Calculated properties

Task: estimate the r²SCAN with HSE06's shift result for amorphous Si<sub>0.86</sub>Ca<sub>0.14</sub>O<sub>1.24</sub>N<sub>0.41</sub> (remark: a learned potential made the glass).
Answer: computed Tauc gap 5.50 eV and n at 633 nm 1.635

Q: What does r²SCAN with HSE06's shift give for amorphous SiO<sub>2</sub>-K<sub>2</sub>O-Na<sub>2</sub>O (molar ratio 75.8:18.6:5.6) (remark: a learned potential made the glass)?
A: The computed Tauc gap is 5.72 eV and the n at 633 nm is 1.476.